{"formula": "bare Cu(111) versus β-Si3N4(0001) with 6.0 OH and 6.0 NH per nm²", "case": "initial uptake of bis(cyclopentadienyl)dimethylhafnium with no inhibitor, precursor at 10 Pa", "xc": "transition-state theory on optB88-vdW//r²SCAN+rVV10 (no better than guessing on published processes)", "remark": "r2SCAN+rVV10 missed its lab check on sticking probabilities; first steps on ideal surfaces, not a film's selectivity; the limits are for a further step that takes 1 s or no time; the slab has a lower form; this approach missed its lab check on selectivity; uptake on Cu(111) may be too high", "lower bound on log10 of the Cu(111):hydroxylated Si₃N₄ uptake-rate ratio at 150 °C": -10.7, "lower bound on log10 of the Cu(111):hydroxylated Si₃N₄ uptake-rate ratio at 250 °C": -8.9, "lower bound on log10 of the Cu(111):hydroxylated Si₃N₄ uptake-rate ratio at 350 °C": -7.5, "upper limit of log10(uptake rate on Cu(111) / uptake rate on hydroxylated Si₃N₄) at 150 °C": -4.9, "upper limit of log10(uptake rate on Cu(111) / uptake rate on hydroxylated Si₃N₄) at 250 °C": -4.0, "upper limit of log10(uptake rate on Cu(111) / uptake rate on hydroxylated Si₃N₄) at 350 °C": -3.4}